First-principles data

1. amorphous InGaZnO4 (cooled at 3 K/ps), H atom (neighbours Zn at 1.60 Å (which has 3 O), In at 1.96 Å (4 O); nearest O at 2.30 and 2.53 Å) at an O vacancy holding one H (charge -1; as H on metal; the missing O was bonded to 2 In and 1 Zn; nearest metals In at 1.8 Å, In at 1.8 Å, Zn at 2.0 Å, Ga at 3.0 Å and Ga at 3.4 Å): HSE06 on r2SCAN geometries (remark: such values missed their lab check, which had only other elements; a learned potential made the glass; metals trap two of the electrons, and in HSE06 such forms are almost never as stable as charge +1) quadrupole coupling C_Q of ²H 0.067 MHz, field-gradient asymmetry η 0.32
2. amorphous multicomponent oxide with In, Ga and Zn cations in a mole ratio of 1:3:2, H atom (of a hydroxyl; nearest O at 0.982 and 1.74 Å; its O has Zn at 1.98 Å (which has 5 O), In at 2.15 Å (6 O)) at interstitial H (charge -1; as a hydroxyl; nearest metals Zn at 2.4 Å, In at 2.7 Å, In at 2.8 Å, Ga at 2.8 Å and Ga at 3.0 Å): LAK on r2SCAN geometries (remark: such values missed their lab check, which had only other elements; a learned potential made the glass; it may ionize in a larger cell; metals trap two of the electrons, and in HSE06 such forms are almost never as stable as charge +1) quadrupole coupling C_Q of ²H 0.234 MHz, field-gradient asymmetry η 0.04
3. a-InGaO (In:Ga = 1:5), H atom (neighbours Ga at 1.64 Å (which has 3 O), Ga at 2.03 Å (4 O); nearest O at 2.50 and 2.62 Å) at an O vacancy holding two H (charge +2; as one H on metal and a hydroxyl; the missing O was bonded to 1 In and 3 Ga; nearest metals Ga at 1.9 Å, Ga at 2.2 Å, Ga at 2.3 Å, In at 2.5 Å and Ga at 3.6 Å): HSE06 on r2SCAN geometries (remark: such values missed their lab check, which had only other elements; a learned potential made the glass) quadrupole coupling C_Q of ²H 0.071 MHz, field-gradient asymmetry η 0.13
4. a-InZnO (In:Zn = 2:1), H atom (neighbours In at 1.84 Å (which has 5 O), In at 2.17 Å (4 O); nearest O at 2.44 and 2.71 Å) at an O vacancy holding one H (charge +1; as H on metal; the missing O was bonded to 4 In; nearest metals In at 2.1 Å, In at 2.2 Å, In at 2.6 Å, In at 3.0 Å and In at 3.5 Å): LAK on r2SCAN geometries (remark: such values missed their lab check, which had only other elements; a learned potential made the glass) quadrupole coupling C_Q of ²H 0.050 MHz, field-gradient asymmetry η 0.15
5. amorphous In-Ga-Zn oxide (In:Ga:Zn = 1:1:2), H atom (of a hydroxyl; nearest O at 0.979 and 1.78 Å; its O has Zn at 1.96 Å (which has 4 O), In at 2.13 Å (5 O)) at interstitial H (charge +1; as a hydroxyl; nearest metals Zn at 2.3 Å, In at 2.5 Å, Zn at 2.6 Å, In at 2.7 Å and Zn at 3.2 Å): LAK on r2SCAN geometries (remark: such values missed their lab check, which had only other elements; a learned potential made the glass) quadrupole coupling C_Q of ²H 0.245 MHz, field-gradient asymmetry η 0.10
6. amorphous multicomponent oxide with In, Ga and Zn cations in a mole ratio of 1:2:1, H atom (of a hydroxyl; nearest O at 0.964 and 2.61 Å; its O has Zn at 1.92 Å (which has 4 O), Zn at 1.99 Å (5 O)) at interstitial H (charge +1; as a hydroxyl; nearest metals Zn at 2.4 Å, Zn at 2.5 Å, Zn at 2.7 Å, Ga at 3.1 Å and Ga at 3.1 Å): LAK on r2SCAN geometries (remark: such values missed their lab check, which had only other elements; a learned potential made the glass) quadrupole coupling C_Q of ²H 0.311 MHz, field-gradient asymmetry η 0.08
7. amorphous multicomponent oxide with In, Ga and Zn cations in a mole ratio of 4:1:1, H atom (neighbours In at 1.86 Å (which has 5 O), In at 1.89 Å (5 O); nearest O at 2.33 and 2.45 Å) at an O vacancy holding one H (charge -1; as H on metal; the missing O was bonded to 3 In and 1 Ga; nearest metals In at 1.6 Å, In at 1.7 Å, In at 2.5 Å, In at 3.3 Å and In at 3.4 Å): LAK on r2SCAN geometries (remark: such values missed their lab check, which had only other elements; a learned potential made the glass; it may ionize in a larger cell; metals trap two of the electrons, and in HSE06 such forms are almost never as stable as charge +1) quadrupole coupling C_Q of ²H 0.053 MHz, field-gradient asymmetry η 0.57
8. amorphous multicomponent oxide with In, Ga and Zn cations in a mole ratio of 5:1:6, H atom (of a hydroxyl; nearest O at 0.968 and 2.79 Å; its O has Zn at 2.09 Å (which has 4 O), In at 2.32 Å (6 O), In at 2.39 Å (5 O)) at interstitial H (charge +1; as a hydroxyl; nearest metals Zn at 2.6 Å, In at 2.7 Å, In at 2.7 Å, In at 2.9 Å and Zn at 2.9 Å): HSE06 on r2SCAN geometries (remark: such values missed their lab check, which had only other elements; a learned potential made the glass) quadrupole coupling C_Q of ²H 0.306 MHz, field-gradient asymmetry η 0.03
9. amorphous In-Zn oxide (In:Zn = 1:2), H atom (of a hydroxyl; nearest O at 1.030 and 1.49 Å; its O has Zn at 1.95 Å (which has 4 O), Zn at 1.99 Å (4 O), Zn at 2.04 Å (4 O)) at interstitial H (charge +1; as a hydroxyl; nearest metals Zn at 2.4 Å, Zn at 2.6 Å, Zn at 2.6 Å, Zn at 2.6 Å and Zn at 2.7 Å): HSE06 on r2SCAN geometries (remark: such values missed their lab check, which had only other elements; a learned potential made the glass; the structure isn't a minimum in HSE06) quadrupole coupling C_Q of ²H 0.133 MHz, field-gradient asymmetry η 0.03
10. amorphous In-Ga-Zn oxide (In:Ga:Zn = 1:1:4), H atom (of a hydroxyl; nearest O at 0.974 and 1.87 Å; its O has Zn at 2.01 Å (which has 4 O), In at 2.19 Å (6 O), Zn at 2.28 Å (5 O)) at an O vacancy holding two H (charge +2; as one H on metal and a hydroxyl; the missing O was bonded to 2 Ga and 1 Zn; nearest metals Ga at 1.8 Å, Zn at 1.9 Å, Ga at 2.0 Å, Ga at 3.2 Å and Ga at 3.4 Å): r²SCAN (remark: such values missed their lab check, which had only other elements; a learned potential made the glass) quadrupole coupling C_Q of ²H 0.261 MHz, field-gradient asymmetry η 0.04
11. a-InGaO (In:Ga = 2:1), H atom (of a hydroxyl; nearest O at 1.009 and 1.62 Å; its O has Ga at 1.98 Å (which has 3 O), In at 2.28 Å (5 O), In at 2.30 Å (6 O)) at interstitial H (charge -1; as a hydroxyl; nearest metals Ga at 2.4 Å, In at 2.7 Å, In at 2.8 Å, In at 2.8 Å and In at 3.2 Å): r²SCAN (remark: such values missed their lab check, which had only other elements; a learned potential made the glass; it may ionize in a larger cell; metals trap two of the electrons, and in HSE06 such forms are almost never as stable as charge +1) quadrupole coupling C_Q of ²H 0.175 MHz, field-gradient asymmetry η 0.07
12. amorphous multicomponent oxide with In, Ga and Zn cations in a mole ratio of 10:1:1, H atom (neighbours In at 1.89 Å (which has 5 O), In at 1.95 Å (4 O), In at 2.44 Å (5 O); nearest O at 2.43 and 2.54 Å) at interstitial H (charge -1; as H on metal; nearest metals In at 1.9 Å, In at 1.9 Å, In at 2.4 Å, Zn at 2.7 Å and In at 3.0 Å): LAK on r2SCAN geometries (remark: such values missed their lab check, which had only other elements; a learned potential made the glass; usually not the lowest form at this charge) quadrupole coupling C_Q of ²H 0.063 MHz, field-gradient asymmetry η 0.23
13. a-InZnO (In:Zn = 1:3), H atom (neighbours Zn at 1.76 Å (which has 3 O), In at 1.85 Å (5 O); nearest O at 2.54 and 2.71 Å) at an O vacancy holding two H (charge +2; as one H on metal and a hydroxyl; the missing O was bonded to 3 In and 1 Zn; nearest metals Zn at 2.1 Å, In at 2.1 Å, In at 2.2 Å, In at 2.7 Å and Zn at 2.8 Å): LAK on r2SCAN geometries (remark: such values missed their lab check, which had only other elements; a learned potential made the glass) quadrupole coupling C_Q of ²H 0.053 MHz, field-gradient asymmetry η 0.48
14. amorphous In-Ga-Zn oxide (In:Ga:Zn = 4:2:3), H atom (neighbours In at 1.79 Å (which has 5 O), In at 2.13 Å (3 O), In at 2.30 Å (6 O); nearest O at 2.56 and 2.64 Å) at an O vacancy holding one H (charge -1; as H on metal; the missing O was bonded to 3 In; nearest metals In at 1.7 Å, In at 2.1 Å, In at 2.3 Å, Ga at 3.0 Å and Zn at 3.1 Å): HSE06 on r2SCAN geometries (remark: such values missed their lab check, which had only other elements; a learned potential made the glass; it may ionize in a larger cell; metals trap two of the electrons, and in HSE06 such forms are almost never as stable as charge +1) quadrupole coupling C_Q of ²H 0.057 MHz, field-gradient asymmetry η 0.36
15. amorphous multicomponent oxide with In, Ga and Zn cations in a mole ratio of 2:1:1, H atom (of a hydroxyl; nearest O at 0.989 and 1.77 Å; its O has Zn at 2.04 Å (which has 4 O), Zn at 2.18 Å (4 O), In at 2.18 Å (6 O)) at interstitial H (charge -1; as a hydroxyl; nearest metals In at 2.5 Å, Zn at 2.5 Å, In at 2.6 Å, In at 2.6 Å and Zn at 2.7 Å): LAK on r2SCAN geometries (remark: such values missed their lab check, which had only other elements; a learned potential made the glass; metals trap two of the electrons, and in HSE06 such forms are almost never as stable as charge +1) quadrupole coupling C_Q of ²H 0.219 MHz, field-gradient asymmetry η 0.09